Task: estimate the r²SCAN+rVV10 result for the (110) surface of non-polar orthorhombic (Pbcn) HfO2 (bare, lowest termination found) (remark: not checked against measurements).
Answer: surface energy 1.82 J/m²

Q: What does r²SCAN+rVV10 give for the (110) surface of tetragonal (P42/nmc) Hf0.5Zr0.5O2 (indexed on the primitive cell, with water at a chemical potential of -1.0 eV from a free molecule's energy at 0 K, lowest termination found) (remark: this method missed its lab check)?
A: The surface energy is 0.98 J/m².